Crystal, Case, Method, Remark, Activation free energy at 25 °C (largest rise from the reactants or any earlier minimum) [kJ/mol], log10 of the per-bond transition state theory rate in s⁻¹ at 25 °C in 1 M etchant
the aqueous oxidation of the Ge-Si bond of Ge(GeH3)(SiH3)(OH)-SiH3 (a cluster model of SiGe) by HO2⁻, "3 further explicit waters, etchant at 1 mol/L, multistep oxidation", LC-ωPBE-D3(BJ)/SMD//B3LYP-D4, this method missed its lab check; ωB97M-V's barriers for Ge and SiGe are far above those from measured etch rates, 75.1, -0.4